Simulation summary

Ga3Al2N2P3 in R3m; r2SCAN; cell volume per atom: 16.6 Å^3/atom
tetragonal MgHg2Zn2Se5 in I-4m2; HSE03; calculated energy band gap: 1.19 eV